C (carbon) in Fd$\bar{3}$m, No. 227, sulfur at a substitutional site, charge +1, spin 1/2, about C3v symmetry, nucleus: C with 4 C at 1.53 to 1.55 Å, 3.9 Å from the atom with the most spin, mean of 6 alike by PBEsol on HSE06 geometries => isotropic ¹³C hyperfine coupling a 7.71 MHz, axial ¹³C hyperfine coupling b (A∥ = a + 2b) 0.51 MHz, net spin on the atom (in its Voronoi cell) 0.005 electrons
beta-silicon carbide, complex of boron substituting for silicon and a missing silicon atom, 3C polytype, charge -1, spin 1, about Cs symmetry, nucleus: C with 1 B at 1.79 Å and 3 Si at 1.88 Å, 6.25 Å from the atom with the most spin by HSE (remark: the ground state is unsure; may be spin-contaminated) => isotropic ¹³C hyperfine coupling a -17.2 MHz, axial ¹³C hyperfine coupling b (A∥ = a + 2b) -1.53 MHz, net spin on the atom (in its Voronoi cell) -0.035 electrons, net s spin on the atom (in its PAW sphere) -0.005 electrons, net p spin on the atom (in its PAW sphere) -0.018 electrons